Ca8Cd2As2S7 (R-3m) | HSE | calculated least direct gap: 2.09 eV
PbSi₃₁ (#217) | r²SCAN | net moment: 0.00 μB per atom